Simulation summary

When the recoil ejection of O from the surface of α-cristobalite SiO2(101) with 4.9 Si-H per nm² (single recoil event of 12.53 eV, O knocked outward at 0° to the surface normal, starting 1.34 Å below the highest atom, 2 O-Si bonds to the substrate, 1.63 nm² supercell at 0 K) is calculated with r2SCAN molecular dynamics, the kinetic energy of O along the surface normal at t = 4.49 fs is 10.72 eV, the kinetic energy of O along the surface normal at t = 9.61 fs is 7.10 eV, the kinetic energy of O along the surface normal at t = 15 fs is 4.19 eV, the kinetic energy of O along the surface normal at t = 23.51 fs is 2.16 eV, the kinetic energy of O along the surface normal at t = 34.95 fs is 1.14 eV and the kinetic energy of O along the surface normal at t = 51.24 fs is 0.50 eV.
When the recoil ejection of O from the surface of fluorinated monoclinic HfO2(001), with 7.6 bridging F per nm² (single recoil event of 10.74 eV, O knocked outward at 0° to the surface normal, starting 0.21 Å below the highest atom, 2 O-Hf bonds to the substrate, 1.06 nm² supercell at 0 K) is calculated with r2SCAN molecular dynamics, the kinetic energy of O along the surface normal at t = 4.87 fs is 8.81 eV, the kinetic energy of O along the surface normal at t = 10.62 fs is 5.41 eV, the kinetic energy of O along the surface normal at t = 16.82 fs is 3.19 eV, the kinetic energy of O along the surface normal at t = 26.09 fs is 2.20 eV, the kinetic energy of O along the surface normal at t = 37.24 fs is 1.49 eV and the kinetic energy of O along the surface normal at t = 50.46 fs is 1.06 eV.